With DFT-LDA, we obtain for TiTe4 [P4/mcc] a volume of 27.8 Å³/atom.